First-principles data

compound  symmetry  system  method  remark  residual resistivity [μΩ cm]  residual resistivity per defect concentration [μΩ cm per % of sites]
NiAl  Pm-3m  randomly distributed In_Al substitutional defects, Al-site fraction 50%, overall site fraction 25.0/100, no phonons, direction-averaged  LDA + Kubo-Greenwood on PBEsol geometries  over 15% unsure, as the sampled cells differ; the extrapolation to zero broadening is over 20% unsure  7.2  0.29
Rh  Fm-3m  randomly distributed Zn_Rh substitutional defects, defect-to-lattice-site ratio 5.8:100, frozen ions, orientationally averaged  r2SCAN + Kubo-Greenwood on PBEsol geometries  -  18.3  3.2